Computed values

WCr4Ga [F-43m]
functional: DFT (r2SCAN)
permittivity at 633 nm (ε1): -2.7
permittivity at 633 nm (ε2): 32

tetragonal Ga3La2MgZn4 [P-4m2, tetragonal]
functional: DFT (r2SCAN)
permittivity at 633 nm (ε1): 1.2
permittivity at 633 nm (ε2): 23

tetragonal Co3FeGa2 [P4/mmm, tetragonal]
functional: DFT (r2SCAN)
permittivity at 633 nm (ε1): 10
permittivity at 633 nm (ε2): 26

monoclinic Cl3La6OsPt2 [C2/m, monoclinic]
functional: r2SCAN+rVV10
permittivity at 633 nm (ε1): 2.1
permittivity at 633 nm (ε2): 5.6

tetragonal AlLa2Pd2 [P4/mbm, tetragonal]
functional: DFT (r2SCAN)
permittivity at 633 nm (ε1): -4.2
permittivity at 633 nm (ε2): 18

Ti5S2 [C2/c]
functional: DFT (r2SCAN)
permittivity at 633 nm (ε1): 0.10
permittivity at 633 nm (ε2): 24

tetragonal PdPt4Sb2 [P4/mmm, tetragonal]
functional: DFT (r2SCAN)
permittivity at 633 nm (ε1): 3.4
permittivity at 633 nm (ε2): 28

monoclinic Al2Ba2Si3 [C2/m, monoclinic]
functional: DFT (r2SCAN)
permittivity at 633 nm (ε1): 10
permittivity at 633 nm (ε2): 15